formula  space group  functional  mean free path of electrons at 300 K in r2SCAN, with any correction for spin-orbit coupling [nm]  phonon-limited resistivity at 300 K [μΩ cm]
La2YO3  P-3m1  phonons alone in r2SCAN, at 300 K  2.8  49.66